DFT results

1. Cs2TlCd2Br7 (I4/mmm): r2SCAN+rVV10 average volume per atom 35.0 Å^3/atom
2. monoclinic CaRuO₄F (#12): r²SCAN average volume per atom 16.7 Å^3/atom
3. cubic ytterbium ruthenium antimonide (Yb₄Ru₇Sb₆) (#229): r²SCAN average volume per atom 19.1 Å^3/atom
4. rhombohedral francium copper tin fluoride (Fr₂Cu₃SnF₁₂) (#166): r2SCAN+U average volume per atom 16.7 Å^3/atom
5. Y2MnIr3P4 (P-4m2): r²SCAN average volume per atom 16.2 Å^3/atom
6. monoclinic silver copper sulfide (Ag₅CuS₃) (#12): r²SCAN average volume per atom 19.9 Å^3/atom
7. Sr2ZrGeS5 (Cmc21): r²SCAN average volume per atom 24.6 Å^3/atom
8. orthorhombic BaPtAl intermetallic (#62): r²SCAN average volume per atom 27.2 Å^3/atom